Calculated properties

PBEsol gives Ba2HgAsBi [Cmc21, orthorhombic] a bulk modulus of 35 GPa. BLYP gives the (101) surface plane of Ca3La4 [I4/mmm, tetragonal] (3.7 Å thick layer) (remark: doubtful: the cells may differ in a second way, such as a distortion that only some of them made, so their differences needn't come from the stated change) a surface energy of 0.61 J/m2.